Simulation summary

ordered Hf₀.₅Zr₀.₅Cu [No. 99]; PET-OMAD-S (machine-learned potential); bulk modulus B_0 120 GPa
CaRuAl2 [P4/mmm]; PET-OMAD-S (machine-learned potential); bulk modulus B_0 87 GPa
ordered Zr₀.₅Ti₁.₅Ge [No. 107]; PET-MAD-S 1.6 (machine-learned potential); bulk modulus B_0 106 GPa
GaInLi₂Te₄ [No. 82]; PET-OMat-S (machine-learned potential); bulk modulus B_0 25 GPa
Al₄CuRu [No. 156]; PET-OMAD-S (machine-learned potential); bulk modulus B_0 108 GPa
ZnNi₃Ag₂ [No. 123]; PET-OMat-S (machine-learned potential); bulk modulus B_0 134 GPa
In3GaAl2Sb6 [Pmm2]; DFT-r2SCAN; bulk modulus B_0 49 GPa
ZnLuPO [No. 166]; DFT-PBEsol; bulk modulus B_0 114 GPa
FrLiZnTeSe [C2221]; DFT-PBEsol; bulk modulus B_0 25 GPa
SrCsCO₃F [No. 187]; DFT-PBEsol; bulk modulus B_0 47 GPa
Au₄Ca₃SrP₄ [No. 12]; PET-OMat-S (machine-learned potential); bulk modulus B_0 68 GPa
SrCaPtAu [F-43m]; DFT-PBEsol; bulk modulus B_0 60 GPa
Al₅Co₄Nb [No. 123]; DFT-PBEsol; bulk modulus B_0 183 GPa
Pt₃Te₂ [No. 155]; PET-OMat-S (machine-learned potential); bulk modulus B_0 108 GPa
Cs2GeCl5I [I4mm]; BEEF-vdW; bulk modulus B_0 10 GPa
MnHgBeTe₃ [No. 44]; DFT-PBEsol (remark: not the ground state); bulk modulus B_0 48 GPa
ordered Hg₀.₂Zn₀.₈Te [No. 82]; Stillinger-Weber (force field); bulk modulus B_0 51 GPa
ZnCs₂GeCl₆ [No. 225]; HISS; bulk modulus B_0 36 GPa
ScInS2 [R-3m]; DFT-PBEsol; bulk modulus B_0 55 GPa
Nb₂MgO₂F₈ [No. 12]; HSE06+D3(BJ); bulk modulus B_0 24 GPa
Al₂Co₃Hf [No. 123]; DFT-PBEsol; bulk modulus B_0 185 GPa
B₂Al₂NP₃ [No. 5]; DFT-PBEsol; bulk modulus B_0 143 GPa
B₂AsSb [No. 160]; PET-OMAD-S (machine-learned potential); bulk modulus B_0 113 GPa
Rh₂W [No. 63]; DFT-PBEsol; bulk modulus B_0 319 GPa